Computed values

r2SCAN+rVV10 run on otherwise hydrogen-covered (000-1) face of 4H-SiC with bilayer steps, reaction AlCl3(g) → AlCl2* + Cl* (dissociative adsorption; AlCl2 goes to the Si atom and Cl to the C atom) at an atom of a step's edge and a top atom bonded to it (bare Si and bare C), 2.62 nm² cell finished: d(Al–Si) at the TS (bond formed) = 2.53 Å, d(Cl–C) at the TS (bond formed) = 2.83 Å, transition-state interatomic distance of the Al–Cl bond broken in the reaction = 2.21 Å, lower bound on the magnitude of the imaginary frequency at the transition state = 213 1/cm